{"formula": "bare Cu(111) surface", "case": "inhibitor layer of pentanenitrile (bound by BuCN → C5H8N* + ½ H2), simulation cell cross-section 1.48 nm²", "xc": "RPBE//r2SCAN+rVV10", "remark": "r2SCAN+rVV10 missed its lab check on layers' densities and losses; this layer may not form", "incremental reaction energy per molecule from 4 to 4.7 molecules per nm² [eV]": 1.08, "incremental reaction energy per molecule from 4.7 to 5.4 molecules per nm² [eV]": 2.22}
{"formula": "bare Mo(110)", "case": "ordered monolayer of the alcohol C18H38O (R-OH → RO* + ½ H2, R = octadecyl)", "xc": "optB88-vdW on rev-vdW-DF2 geometries", "remark": "not checked against measurements; a small difference, which magnifies errors", "reaction energy per additional molecule as coverage goes from 3.58 to 4.09 nm⁻² (negative if favourable) [eV]": -3.5, "reaction energy per additional molecule as coverage goes from 4.09 to 4.77 nm⁻² (negative if favourable) [eV]": -3.6}
{"formula": "bare Ru(0001) surface", "case": "inhibitor layer of pentanenitrile (bound by BuCN → C5H8N* + ½ H2), simulation cell cross-section 1.57 nm²", "xc": "r2SCAN+rVV10", "remark": "this method missed its lab check on layers' densities and losses", "incremental reaction energy per molecule from 0 to 0.6 molecules per nm² [eV]": -1.81, "incremental reaction energy per molecule from 0.6 to 1.3 molecules per nm² [eV]": -1.67, "incremental reaction energy per molecule from 1.3 to 1.9 molecules per nm² [eV]": -1.40, "incremental reaction energy per molecule from 1.9 to 2.5 molecules per nm² [eV]": -1.13, "incremental reaction energy per molecule from 2.5 to 3.2 molecules per nm² [eV]": 0.31}
{"formula": "amorphous SiO2 with 4.1 OH per nm²", "case": "inhibitor layer of hexafluoroacetylacetone (enol) (bound by Hhfac + OH* → C5HO2F6* + H2O), 1.45 nm² cell", "xc": "rev-vdW-DF2//r2SCAN+rVV10", "remark": "r2SCAN+rVV10 missed its lab check on layers' densities and losses; one patch of a glass that a learned potential made; the full layer is unfavourable at 200 °C and 100 Pa; the slab has a lower form; this layer may not form", "incremental reaction energy per molecule from 2.1 to 2.8 molecules per nm² [eV]": 0.60, "incremental reaction energy per molecule from 2.8 to 3.4 molecules per nm² [eV]": 1.19}
{"formula": "amorphous HfO2 surface bearing 6.7 OH groups per nm²", "case": "inhibitor layer of butyl(dimethylamino)dimethylsilane (bound by SiMe2(nBu)(NMe2) + H* → SiC6H15* + C2H7N), simulation cell cross-section 1.19 nm²", "xc": "HSE06-D3(BJ)//r2SCAN+rVV10", "remark": "r2SCAN+rVV10 missed its lab check on layers' densities and losses; one patch of a glass that a learned potential made", "incremental reaction energy per molecule from 0 to 0.8 molecules per nm² [eV]": -1.57, "incremental reaction energy per molecule from 0.8 to 1.7 molecules per nm² [eV]": -1.36, "incremental reaction energy per molecule from 1.7 to 2.5 molecules per nm² [eV]": -1.06, "incremental reaction energy per molecule from 2.5 to 3.3 molecules per nm² [eV]": -0.50}
{"formula": "amorphous Si3N4 surface with 4.3 NH2 nm⁻² and 4.3 NH nm⁻²", "case": "inhibitor layer of ethanethiol (bound by EtSH + NH2* → C2H5S* + NH3), simulation cell cross-section 1.16 nm²", "xc": "ωB97M-V//r2SCAN+rVV10", "remark": "r2SCAN+rVV10 missed its lab check on layers' densities and losses; one patch of a glass that a learned potential made; the slab has a lower form; this layer may not form", "incremental reaction energy per molecule from 0 to 0.9 molecules per nm² [eV]": -0.33, "incremental reaction energy per molecule from 0.9 to 1.7 molecules per nm² [eV]": -0.20, "incremental reaction energy per molecule from 1.7 to 2.6 molecules per nm² [eV]": -0.18, "incremental reaction energy per molecule from 2.6 to 3.4 molecules per nm² [eV]": -0.14, "incremental reaction energy per molecule from 3.4 to 4.3 molecules per nm² [eV]": 0.54}
{"formula": "bare Co(0001) surface", "case": "inhibitor layer of butanethiol (bound by BuSH → C4H9S* + ½ H2), simulation cell cross-section 1.47 nm²", "xc": "RPBE//r2SCAN+rVV10", "remark": "r2SCAN+rVV10 missed its lab check on layers' densities and losses", "incremental reaction energy per molecule from 4.1 to 4.8 molecules per nm² [eV]": -0.48, "incremental reaction energy per molecule from 4.8 to 5.4 molecules per nm² [eV]": -0.12, "incremental reaction energy per molecule from 5.4 to 6.1 molecules per nm² [eV]": 0.18, "incremental reaction energy per molecule from 6.1 to 6.8 molecules per nm² [eV]": 4.77}
{"formula": "amorphous Ta2O5 surface bearing 4.7 OH groups per nm²", "case": "inhibitor layer of bis(dimethylamino)dimethylsilane (bound by SiMe2(NMe2)2 + H* → SiC4H12N* + C2H7N), simulation cell cross-section 1.27 nm²", "xc": "HSE06-D3(BJ)//r2SCAN+rVV10", "remark": "r2SCAN+rVV10 missed its lab check on layers' densities and losses; one patch of a glass that a learned potential made; the slab has a lower form", "incremental reaction energy per molecule from 0 to 0.8 molecules per nm² [eV]": -1.75, "incremental reaction energy per molecule from 0.8 to 1.6 molecules per nm² [eV]": -1.67, "incremental reaction energy per molecule from 1.6 to 2.4 molecules per nm² [eV]": -1.17, "incremental reaction energy per molecule from 2.4 to 3.1 molecules per nm² [eV]": -0.87, "incremental reaction energy per molecule from 3.1 to 3.9 molecules per nm² [eV]": 0.52}
{"formula": "Si(100)-(2×1) with two Cl per dimer, one on each dimer atom", "case": "inhibitor layer of butanethiol (bound by BuSH + Cl* → C4H9S* + HCl), simulation cell cross-section 1.18 nm²", "xc": "rev-vdW-DF2//r2SCAN+rVV10", "remark": "r2SCAN+rVV10 missed its lab check on layers' densities and losses; this layer may not form", "incremental reaction energy per molecule from 0 to 0.8 molecules per nm² [eV]": 0.07, "incremental reaction energy per molecule from 0.8 to 1.7 molecules per nm² [eV]": 0.05, "incremental reaction energy per molecule from 1.7 to 2.5 molecules per nm² [eV]": -0.05, "incremental reaction energy per molecule from 2.5 to 3.4 molecules per nm² [eV]": 0.06, "incremental reaction energy per molecule from 3.4 to 4.2 molecules per nm² [eV]": 0.06, "incremental reaction energy per molecule from 4.2 to 5.1 molecules per nm² [eV]": 0.35}
{"formula": "bare Cu2O(111)", "case": "ordered monolayer of C6H6O (R-OH → RO* + H*, R = phenyl, H* on a surface anion)", "xc": "BEEF-vdW on rev-vdW-DF2 geometries", "remark": "not checked against measurements; a non-stoichiometric surface may be more stable; a small difference, which magnifies errors; at one density or more, not every molecule is bonded to the surface; at one density or more, protons moved, so the layer isn't quite the equation's product; at one density or more, includes a rearrangement of the surface", "reaction energy per additional molecule as coverage goes from 3.23 to 4.84 nm⁻² (negative if favourable) [eV]": -0.4}
{"formula": "clean TiN(100)", "case": "inhibitor layer of 1-octanethiol (bound by OctSH → C8H17S* + ½ H2), simulation cell cross-section 1.78 nm²", "xc": "RPBE//r2SCAN+rVV10", "remark": "r2SCAN+rVV10 missed its lab check on layers' densities and losses; the layer may not be full", "incremental reaction energy per molecule from 5 to 5.6 molecules per nm² [eV]": 2.26}
{"formula": "α-Al2O3 (surface orientation (0001), no adsorbates)", "case": "ordered monolayer of the alcohol C12H26O (R-OH → RO* + H*, R = dodecyl, H* on a surface anion)", "xc": "r2SCAN+rVV10 on rev-vdW-DF2 geometries", "remark": "not checked against measurements; a small difference, which magnifies errors", "reaction energy per additional molecule as coverage goes from 2.56 to 3.41 nm⁻² (negative if favourable) [eV]": -2.9, "reaction energy per additional molecule as coverage goes from 3.41 to 5.11 nm⁻² (negative if favourable) [eV]": -2.5}
{"formula": "pristine W(110)", "case": "ordered monolayer of the thiol C12H23F3S (R-SH → RS* + ½ H2, R = 12,12,12-trifluorododecyl)", "xc": "rev-vdW-DF2", "remark": "not checked against measurements; a small difference, which magnifies errors", "reaction energy per additional molecule as coverage goes from 3.54 to 4.04 nm⁻² (negative if favourable) [eV]": -3.3, "reaction energy per additional molecule as coverage goes from 4.04 to 4.72 nm⁻² (negative if favourable) [eV]": -3.2}
{"formula": "bare monoclinic WO3(001)", "case": "ordered monolayer of the phosphonic acid C10H6F17O3P (R-PO(OH)2 → RPO3H* + H*, R = 1H,1H,2H,2H-perfluorodecyl, H* on a surface anion)", "xc": "BEEF-vdW on rev-vdW-DF2 geometries", "remark": "not checked against measurements; a small difference, which magnifies errors; at one density or more, protons moved, so the layer isn't quite the equation's product", "reaction energy per additional molecule as coverage goes from 1.84 to 3.69 nm⁻² (negative if favourable) [eV]": -2.2}